{"compound": "ZrAgAl", "space_group": "I4mm", "system": "(110) surface, 10.7 Å film", "method": "GGA-PBEsol", "work function φ [eV]": 4.1}
{"compound": "ScAl2", "space_group": "P6/mmm", "system": "(11-20) surface, 8.9 Å film", "method": "mBEEF", "work function φ [eV]": 4.3}
{"compound": "Rh2AgZn3", "space_group": "Cmmm", "system": "(010) surface, 6.3 Å film", "method": "r2SCAN meta-GGA", "work function φ [eV]": 4.8}
{"compound": "TaMo", "space_group": "P4/nmm", "system": "(100) surface, 9.6 Å film", "method": "vdW-DF3-opt1", "work function φ [eV]": 4.1}
{"compound": "HfRuCoAl", "space_group": "F-43m, cubic", "system": "(110)-oriented surface, 6.5 Å film", "method": "HSE06 hybrid DFT", "work function φ [eV]": 4.1}
{"compound": "BaAuZnIn", "space_group": "R3m", "system": "(11-20) surface, 6.8 Å film", "method": "optPBE-vdW", "work function φ [eV]": 3.0}
{"compound": "Ta2MoS5Se", "space_group": "Cm", "system": "sheet, 2 layers", "method": "r2SCAN+D3(BJ)", "remark": "doubtful", "work function φ [eV]": 6.0}
{"compound": "Zr3GeO", "space_group": "Cmcm, orthorhombic", "system": "(100)-oriented surface, 3.5 Å film", "method": "DFT-LDA", "work function φ [eV]": 3.6}
{"compound": "WPt5", "space_group": "Cmmm", "system": "(010) surface, 17.6 Å film", "method": "HSE12s", "work function φ [eV]": 5.0}
{"compound": "IrRh3", "space_group": "Pm-3m, cubic", "system": "(111)-oriented surface, 8.8 Å film", "method": "HSE12s", "work function φ [eV]": 5.1}
{"compound": "Rh5InAl4", "space_group": "P4/mmm, tetragonal", "system": "(110)-oriented surface, 8.4 Å film", "method": "DFT-LDA", "work function φ [eV]": 4.8}
{"compound": "Ti2WB2", "space_group": "P4/mbm, tetragonal", "system": "(100)-oriented surface, 6.0 Å film", "method": "HSE06 hybrid DFT", "work function φ [eV]": 3.9}
{"compound": "La2InGe", "space_group": "Amm2", "system": "(010) surface, 13.9 Å film", "method": "r2SCAN+SOC", "work function φ [eV]": 3.1}
{"compound": "Rh5Zn", "space_group": "P4/mmm, tetragonal", "system": "(101)-oriented surface, 5.2 Å film", "method": "HSE06 hybrid DFT", "work function φ [eV]": 4.7}
{"compound": "PtAg2", "system": "(10-11) film, about 11 Å thick ({511} on the underlying cubic axes)", "method": "rev-vdW-DF2", "work function φ [eV]": 4.9}
{"compound": "MnRhTe", "system": "thin (110)-oriented layer, about 11 Å thick (on the ordered crystal's own axes), with Fe for the outermost Mn", "method": "GGA-PBEsol", "work function φ [eV]": 4.5}
{"compound": "TiCo", "system": "thin (001)-oriented layer, about 8 Å thick", "method": "GGA-PBEsol", "work function φ [eV]": 4.4}
{"compound": "Sc6PtCu5", "space_group": "Cmmm, orthorhombic", "system": "(010)-oriented surface, 20.5 Å film", "method": "HSE06 hybrid DFT", "work function φ [eV]": 3.6}
{"compound": "YGa3Al2", "space_group": "P-3m1, trigonal", "system": "(10-10)-oriented surface, 15.7 Å film", "method": "HSE12", "work function φ [eV]": 4.1}
{"compound": "SrIr2Ge2", "space_group": "I4/mmm, tetragonal", "system": "(100)-oriented surface, 6.3 Å film", "method": "r2SCAN+SOC", "work function φ [eV]": 3.9}
{"compound": "HfZrTa2Si2", "space_group": "I4mm", "system": "(100) surface, 7.6 Å film", "method": "GGA-PBEsol", "work function φ [eV]": 4.2}
{"compound": "CoPd2", "space_group": "C2/m, monoclinic", "system": "(100)-oriented surface, 9.7 Å film", "method": "HSE06 hybrid DFT", "work function φ [eV]": 4.5}
{"compound": "Nb2GaC", "space_group": "R-3m, rhombohedral", "system": "(11-20)-oriented surface, 9.4 Å film", "method": "GGA-PBEsol", "work function φ [eV]": 3.7}
{"compound": "SrOs2O6", "space_group": "P-31m, trigonal", "system": "(10-11)-oriented surface, 13.6 Å film", "method": "r2SCAN meta-GGA", "work function φ [eV]": 4.4}
{"compound": "Ti6WO12", "space_group": "R-3, rhombohedral", "system": "(10-11)-oriented surface, 11.3 Å film", "method": "GGA-PBEsol", "work function φ [eV]": 4.4}
{"compound": "LaYInGa", "space_group": "F-43m", "system": "(110) surface, 10.5 Å film", "method": "rMS-RPBEl", "work function φ [eV]": 3.0}
{"compound": "Pd3NiZn2", "space_group": "Cmmm, orthorhombic", "system": "(010)-oriented surface, 19.0 Å film", "method": "HISS", "remark": "doubtful", "work function φ [eV]": 4.5}
{"compound": "MnSi2", "system": "thin (001)-oriented layer, about 15 Å thick, with Au for the outermost Si", "method": "r2SCAN meta-GGA", "remark": "doubtful", "work function φ [eV]": 4.7}
{"compound": "SrMg2Rh", "space_group": "Cmcm, orthorhombic", "system": "(001)-oriented surface, 16.0 Å film", "method": "r2SCAN meta-GGA", "work function φ [eV]": 3.3}
{"compound": "YInSe3", "space_group": "R3m, rhombohedral", "system": "ultrathin sheet, 2 layers", "method": "mTASK", "remark": "doubtful", "work function φ [eV]": 3.6}
{"compound": "BiSbTe3", "system": "neutral Te-on-Bi antisite in a sheet, 20-atom cell", "method": "GGA-PBEsol", "remark": "doubtful", "work function φ [eV]": 4.6}
{"compound": "RhInBi", "space_group": "F-43m, cubic", "system": "(110)-oriented surface, 16.0 Å film", "method": "DFT-LDA", "work function φ [eV]": 4.4}